Simulation summary

[GGA-PBEsol] WPt (P-1): formation energy = -0.20 eV/atom
[DFT-LDA] Al3As2InN2 (Cm) (remark: doubtful: it includes the strain energy of another functional's geometry): formation energy = -0.51 eV/atom
[r2SCAN meta-GGA] Cu3Hf2Rh (P4mm): formation energy = -0.37 eV/atom
[GGA-PBEsol] CdO4Rb2Zr (I-4): formation energy = -2.07 eV/atom
[HSE06 hybrid DFT] InAl3N2P2 (P3m1), on the lattice of GaAl3N2P2: computed band gap = 0.45 eV
[GGA-PBEsol] CuNiRuTa (Pmmm), (001) in-plane biaxial strain of -0.8% (remark: without LO-TO splitting): highest zone-center phonon = 263 cm-1
[r2SCAN meta-GGA] H6IrPbRb (F-43m): electron effective mass = 0.59 m_e
[HISS] Ga5N3As2 (R3m), at 7.5 GPa: computed band gap = 0.00 eV
[r2SCAN meta-GGA] F2FrK (R-3m), (0001) in-plane biaxial strain of -1.2%: computed smallest direct gap = 5.967 eV
[GGA-PBEsol] LaP4Y3 (Pm-3m): bulk modulus = 86 GPa
[GGA-PBEsol] MoO3W (R3c): bulk modulus = 306 GPa
[r2SCAN meta-GGA] WNbSi4 (P4/nmm): density = 7.699 g/cm³, mean distance to the nearest neighbour = 2.626 Å, lattice constant a = 3.236 Å, lattice constant c = 16.03 Å, mean distance from the Nb site to its 10 nearest neighbours = 2.680 Å